Calculated properties

bare C54-TiSi2(001), Cl atom (bonded to Hf, and to Ti of the surface; one of 3 alike) of intact adsorbed HfCl4, coverage 0.64 per nm² by RPBE ΔSCF on r²SCAN+rVV10 geometries (remark: not checked against measurements; the thin slab distorts; the surface is metastable, as it has a lower form; partly dissociated, with a bond stretched by over 18%) -> Cl 2p3/2 CLS vs. Hf-bonded Cl in gas-phase HfCl4 (WF of the adsorbate-free surface added) -3.28 eV